Simulation summary

r2SCAN+D3(BJ) gives the point defect V_{Zr}^0 in Sc2ZrAl6 (P6/mmm) (54-atom simulation cell, with respect to the elemental phases) an E_form of 2.80 eV.
HSE06 predicts that the point defect Se_{Sn}^0 in SnGeSe4 (Pc) (36-atom simulation cell, with respect to the elemental phases) has an E_form of 2.80 eV.
PBEsol gives the point defect V_{Se}^0 in Y4Se3S (Pm-3m) (32-atom simulation cell, with respect to the elemental phases) an E_form of 3.70 eV.
PBEsol gives neutral vanadium on the P site in a sheet of VPO5 (28-atom simulation cell, with respect to the elemental phases) an E_form of 0.07 eV.
LDA predicts that the point defect Ga_{N}^0 (next to 2 Al and 2 Ga) in GaAl2N3 (I-4m2) (54-atom simulation cell, with respect to the elemental phases) (remark: doubtful: it includes the strain energy of another functional's geometry) has an E_form of 9.00 eV.
r2SCAN+SOC predicts that the point defect V_{Pd}^0 (site 4 of 4) in TaPd9Ga2 (P4/mmm) (48-atom simulation cell, with respect to the elemental phases) (remark: doubtful: it includes the strain energy of another functional's geometry) has an E_form of 1.67 eV.
PBEsol predicts that the point defect Ag_{Ta}^0 in TaCo4Ag (F-43m) (24-atom simulation cell, with respect to the elemental phases) has an E_form of 2.71 eV.
PET-MAD-S 1.6 (machine-learned potential) gives a neutral Ti vacancy in Ti2C (Fd-3m) (24-atom cell, Ti-rich) an E_form of 4.91 eV.
PBEsol gives the point defect V_{Sb}^0 in Ba6GaSb2 (P31m) (27-atom simulation cell, with respect to the elemental phases) an E_form of 3.27 eV.
r2SCAN predicts that a neutral N vacancy (next to 4 Hf, 1 Ti and 1 V) in HfTi2VN4 (P4mm) (32-atom cell, from the pure elements) (remark: doubtful: the cells may be in different spin or electronic states, so their differences needn't come from the stated change) has an E_form of 3.43 eV.
PBEsol gives the point defect V_{Cu}^0 in Y5AgCu2 (I4/mcm) (32-atom simulation cell, with respect to the elemental phases) an E_form of 1.02 eV.
SevenNet-l3i5 (machine-learned potential) gives the point defect H_{i}^0 in Ba2Pt3PdZn4 (P-4m2) (30-atom simulation cell, with respect to the elemental phases) an E_form of -0.03 eV.
HSE06 predicts that the point defect Sc_{Y}^0 (site 3 of 3) in Y3Sc2GaN6 (Cm) (36-atom simulation cell, with respect to the elemental phases) has an E_form of -0.39 eV.
PBEsol predicts that the point defect V_{O}^0 (site 2 of 6) in Sc3ZrO6 (P21/m) (40-atom simulation cell, with respect to the elemental phases) has an E_form of 6.78 eV.
MACE-MPA-0 (machine-learned potential) gives the point defect Ir_{i}^0 in Mg2IrSi2 (P4/mbm) (40-atom simulation cell, with respect to the elemental phases) an E_form of -0.78 eV.
r2SCAN gives a neutral Y-on-Pt antisite (next to 4 Cu, 5 Pt and 3 Y) in Y2Pt5Cu5 (Pmmm) (24-atom cell, from the pure elements) an E_form of 0.76 eV.
PBEsol gives the point defect V_{Cl}^0 in Cs2ThCl6 (P-3m1) (27-atom simulation cell, with respect to the elemental phases) an E_form of 4.35 eV.
rev-vdW-DF2 predicts that the point defect V_{Hg}^0 (site 1 of 3) in Hg3Zn2Se5 (Cm) (30-atom simulation cell, with respect to the elemental phases) (remark: doubtful: it includes the strain energy of another functional's geometry) has an E_form of 1.15 eV.
PET-MAD-S 1.6 (machine-learned potential) predicts that the point defect V_{Te}^0 (site 2 of 2) in BaSn5Te6 (C2/m) (36-atom simulation cell, with respect to the elemental phases) has an E_form of 1.98 eV.
HSE06 gives the point defect Cu_{Al}^0 (next to 3 Al, 7 Cu and 1 Ru) in RuCu4Al5 (Cm) (30-atom simulation cell, with respect to the elemental phases) (remark: doubtful: it includes the strain energy of another functional's geometry) an E_form of 1.10 eV.
PBEsol gives the point defect V_{Cu}^0 in Ni4CuAl3 (P4/mmm) (32-atom simulation cell, with respect to the elemental phases) an E_form of 1.35 eV.
r2SCAN+SOC gives the point defect V_{C}^0 (site 1 of 2) in Zr5C4N (C2/m) (30-atom simulation cell, with respect to the elemental phases) an E_form of 1.78 eV.
PET-OMat-S (machine-learned potential) predicts that the point defect Y_{i}^0 in Y6ScGaN8 (R-3m) (48-atom simulation cell, with respect to the elemental phases) has an E_form of 5.77 eV.
HSE06 gives a neutral Au vacancy in Pd2AuSn (P4/mmm) (32-atom cell, from the pure elements) (remark: doubtful: it includes the strain energy of another functional's geometry) an E_form of 0.60 eV.
SevenNet-l3i5 (machine-learned potential) predicts that the point defect Ge_{Sb}^0 in GeSb2Te4 (R-3m) (28-atom simulation cell, with respect to the elemental phases) has an E_form of 0.08 eV.
HSE06 predicts that the point defect He_{i}^0 in Cr2Ru (Fd-3m) (Ru-rich environment, 24 atoms per supercell) (remark: doubtful: it includes the strain energy of another functional's geometry) has an E_form of 4.95 eV.
PBEsol gives a neutral C interstitial in MgZr3C2 (P63/mmc) (36-atom cell, from the pure elements) an E_form of 0.22 eV.
HSE06 predicts that the point defect Al_{Mg}^0 in MgGa2Al2 (I4/mmm) (45-atom simulation cell, with respect to the elemental phases) (remark: doubtful: it includes the strain energy of another functional's geometry) has an E_form of 1.00 eV.
PET-OMat-S (machine-learned potential) predicts that the point defect Ga_{Mg}^0 in Mg2TiGa (P4/mmm) (32-atom simulation cell, with respect to the elemental phases) has an E_form of -0.72 eV.
r2SCAN+rVV10 gives a neutral Co interstitial in rock-salt InN (Fm-3m) (32-atom cell, from the pure elements) an E_form of 4.79 eV.
HSE06+D3(BJ) gives the point defect F_{i}^0 in PdF5 (C2/c) (Pd-rich environment, 36 atoms per supercell) (remark: doubtful: it includes the strain energy of another functional's geometry) an E_form of 1.33 eV.
r2SCAN+D3(BJ) gives the point defect Li_{i}^0 in MgCd2Zn2O5 (I-4m2) (50-atom simulation cell, with respect to the elemental phases) an E_form of -1.35 eV.